MnRhPtGa (F-43m) | AM05 | DOS within ~0.2 eV of EF 0.562 states/eV per atom | Fermi-surface average of vF 4.186 10⁵ m/s | spin polarization near the Fermi level -16.91 % | highest spin magnetic moment among all atomic sites 3.667 μB
LaZnAl (P-6m2) | DFT (PBEsol) | DOS within ~0.2 eV of EF 0.961 states/eV per atom | Fermi-surface average of vF 3.116 10⁵ m/s | free-carrier plasma energy averaged over all directions 3.487 eV | free-carrier plasma energy in the ab plane 3.329 eV | Drude plasma energy ħω_p along the c axis 3.784 eV | ⟨ρλ⟩ (orientational average) 14.69 10⁻¹⁶ Ω m²
CrSeTe (P3m1) | r²SCAN+rVV10 | DOS within ~0.2 eV of EF 0.432 states/eV per atom | Fermi-surface average of vF 5.379 10⁵ m/s | spin polarization near the Fermi level 39.06 % | highest spin magnetic moment among all atomic sites 2.869 μB
Fe3Al2Si (P-3m1) | r2SCAN meta-GGA | DOS within ~0.2 eV of EF 0.765 states/eV per atom | spin polarization near the Fermi level -65.85 % | Voigt–Reuss–Hill shear modulus 103.7 GPa | modulus of elasticity (Hill average) 258.9 GPa | elastic stiffness constant C11 341.1 GPa | elastic stiffness constant C12 97.13 GPa
La2Ni2Zn (Immm) | r2SCAN meta-GGA | DOS within ~0.2 eV of EF 0.765 states/eV per atom | free-carrier plasma energy averaged over all directions 3.412 eV | ⟨ρλ⟩ (orientational average) 15.88 10⁻¹⁶ Ω m²
RhCo3Al4 (P4/mmm) | vdW-DF2 | DOS within ~0.2 eV of EF 0.563 states/eV per atom
Hf4Nb3 (I4/mmm) | DFT (PBEsol) | DOS within ~0.2 eV of EF 1.667 states/eV per atom | Voigt–Reuss–Hill shear modulus 23.35 GPa | modulus of elasticity (Hill average) 66.01 GPa | elastic stiffness constant C11 152.6 GPa | elastic stiffness constant C12 108.1 GPa | elastic stiffness constant C13 122.5 GPa
YTaB4 (P6/mmm) | DFT-LDA | DOS within ~0.2 eV of EF 0.143 states/eV per atom
CaMg2Hg2 (I4/mmm), on the lattice of CaMg2Au2 | r2SCAN meta-GGA | DOS within ~0.2 eV of EF 0.462 states/eV per atom
TaNi6Zn (P-6m2) | HISS | DOS within ~0.2 eV of EF 0.214 states/eV per atom
AgIn5 (P4/mmm) | vdW-DF3-opt2 | DOS within ~0.2 eV of EF 0.443 states/eV per atom
ZrWSe4 (P2/m) | LDA (VWN) | DOS within ~0.2 eV of EF 0.581 states/eV per atom
TiCu2Al (P4mm) | r2SCAN meta-GGA | DOS within ~0.2 eV of EF 0.580 states/eV per atom | Fermi-surface average of vF 3.943 10⁵ m/s | free-carrier plasma energy averaged over all directions 4.708 eV | free-carrier plasma energy in the ab plane 4.417 eV | Drude plasma energy ħω_p along the c axis 5.243 eV | ⟨ρλ⟩ (orientational average) 10.45 10⁻¹⁶ Ω m²
SrRuO3 (I4/mcm), +2% uniaxial strain along [001], other dimensions held | mBEEF | DOS within ~0.2 eV of EF 0.250 states/eV per atom | spin polarization near the Fermi level -95.50 % | highest spin magnetic moment among all atomic sites 1.409 μB | E_strained − E_unstrained 3.962 meV atom⁻¹ | uniaxial normal stress (compression negative) 5.646 GPa [measured: unstrained SrRuO3 (perovskite, Pnma): ordered moment 1.4 μB (for Ru, neutron diffraction)]
TiPtCu2 (P4/mmm) | HSE06 hybrid DFT | DOS within ~0.2 eV of EF 0.857 states/eV per atom | Fermi-surface average of vF 3.523 10⁵ m/s
La2Cu2Sn (Cmmm) | DFT (PBEsol) | DOS within ~0.2 eV of EF 0.800 states/eV per atom | Voigt–Reuss–Hill shear modulus 24.57 GPa | modulus of elasticity (Hill average) 65.58 GPa | free-carrier plasma energy averaged over all directions 3.560 eV | ⟨ρλ⟩ (orientational average) 15.73 10⁻¹⁶ Ω m² | Poisson's ratio from the Hill-averaged bulk and shear moduli 0.335
NbMo2C2N (Amm2) | WC | DOS within ~0.2 eV of EF 0.197 states/eV per atom
V4WRu (Cmmm), -3% biaxial (001) strain at constant perpendicular cell length | HSE06 hybrid DFT | DOS within ~0.2 eV of EF 0.359 states/eV per atom | E_strained − E_unstrained 47.83 meV atom⁻¹ | mean in-plane normal stress in the tension-positive convention -20.43 GPa
La2PdCu (Amm2) | r2SCAN meta-GGA | DOS within ~0.2 eV of EF 0.941 states/eV per atom | Fermi-surface average of vF 3.511 10⁵ m/s
NbPd (P4/nmm) | HSE06 hybrid DFT | DOS within ~0.2 eV of EF 0.588 states/eV per atom | Fermi-surface average of vF 4.408 10⁵ m/s
Zr3C2 (P-3m1), -0.75% (11-20) biaxial strain | DFT (PBEsol) | DOS within ~0.2 eV of EF 0.475 states/eV per atom | E_strained − E_unstrained 1.647 meV atom⁻¹ | mean in-plane normal stress in the tension-positive convention -2.371 GPa
MoSiC2 (R3m) | r2SCAN meta-GGA | DOS within ~0.2 eV of EF 0.362 states/eV per atom | Fermi-surface average of vF 3.205 10⁵ m/s
ScCo4Zn (F-43m), +4.5% uniaxial deformation along [111] | MS-B86bl | DOS within ~0.2 eV of EF 0.796 states/eV per atom | spin polarization near the Fermi level -54.47 % | highest spin magnetic moment among all atomic sites 1.563 μB | E_strained − E_unstrained 3.456 meV atom⁻¹ | uniaxial normal stress (compression negative) 4.899 GPa
Hf2WPd (P4/mmm), +4.5% uniaxial strain along [110] | BEEF-vdW | DOS within ~0.2 eV of EF 0.753 states/eV per atom | Fermi-surface average of vF 3.885 10⁵ m/s | E_strained − E_unstrained 20.64 meV atom⁻¹ | uniaxial normal stress (compression negative) 7.626 GPa
Mg5Y (Cmmm) | revTPSS | DOS within ~0.2 eV of EF 0.588 states/eV per atom
In2NiCu (P4/mmm), fixed Mg2NiCu cell | r²SCAN+rVV10 | DOS within ~0.2 eV of EF 0.220 states/eV per atom | Fermi-surface average of vF 10.84 10⁵ m/s
LaHfPt2Ge2 (P-3m1) | MS-B86bl | DOS within ~0.2 eV of EF 0.457 states/eV per atom
CaAg5 (F-43m) | DFT (PBEsol) | DOS within ~0.2 eV of EF 0.429 states/eV per atom
ZrAuAl (P63/mmc), +3% uniaxial strain along [11-20], other dimensions held | DFT-LDA | DOS within ~0.2 eV of EF 0.882 states/eV per atom
LaYPtCu (Amm2) | optPBE-vdW | DOS within ~0.2 eV of EF 0.813 states/eV per atom | Fermi-surface average of vF 3.808 10⁵ m/s
Nb4C3 (I4/mmm) | MS1 | DOS within ~0.2 eV of EF 0.390 states/eV per atom
AuAg3In2 (Amm2) | DFT (PBEsol) | DOS within ~0.2 eV of EF 0.289 states/eV per atom | Voigt–Reuss–Hill shear modulus 19.69 GPa | modulus of elasticity (Hill average) 55.42 GPa | free-carrier plasma energy averaged over all directions 7.771 eV | ⟨ρλ⟩ (orientational average) 10.03 10⁻¹⁶ Ω m² | Poisson's ratio from the Hill-averaged bulk and shear moduli 0.407